DFT results

r2SCAN meta-GGA run on LaCu2Au4 [C2/c, #15] finished: formation energy = -0.42 eV per atom
r2SCAN meta-GGA run on Ca3YAlSb4 [Pnma, #62], no spin finished: formation energy = -1.06 eV per atom
r²SCAN+rVV10 run on PdTiS2 [P-1] finished: formation energy = -1.14 eV per atom
r2SCAN meta-GGA run on Sr2Y2Se5 [C2/m, #12] finished: formation energy = -2.27 eV per atom
r²SCAN+rVV10 run on GeSeS [P-4] finished: formation energy = -0.35 eV per atom
r2SCAN meta-GGA run on SrCr3Ga5 [Amm2, #38] finished: formation energy = -0.16 eV per atom
r²SCAN+U+rVV10 run on AuCrO2 [R-3m, #166] finished: formation energy = -1.57 eV per atom
r²SCAN+rVV10 run on SiSeF8 [P-1, #2] finished: formation energy = -2.64 eV per atom
r²SCAN+rVV10 run on K3SbSe4 [R3c, #161] finished: formation energy = -1.03 eV per atom
r2SCAN meta-GGA run on CaMn2Co5 [P63/mmc] finished: formation energy = 0.10 eV per atom
r2SCAN meta-GGA run on Ti3Ta4W3B8C4N2 [P-6m2, #187] finished: formation energy = -0.79 eV per atom
r2SCAN meta-GGA run on HoMnFeGeC [C2/m, #12] finished: formation energy = -0.41 eV per atom
HSE06 hybrid DFT run on Cs2Na2Tc2O3(PO4)2 [P-1] finished: formation energy = -2.01 eV per atom
r2SCAN meta-GGA run on CoNi5GeTe2 [I4mm, #107] finished: formation energy = -0.13 eV per atom
r²SCAN+rVV10 run on CoGeNS2 [P1, #1] finished: formation energy = -0.20 eV per atom
r²SCAN+rVV10 run on CoRhZrTe6 [C2/m, #12] finished: formation energy = -0.53 eV per atom